First-principles data

rev-vdW-DF2 run on N₂ on Cl-precovered Mo(110) (8.9 Cl/nm²), lateral cell area: 1.12 nm² (remark: this method missed its lab check on clean surfaces) finished: ΔE_ads (negative for stable adsorption) = -0.11 eV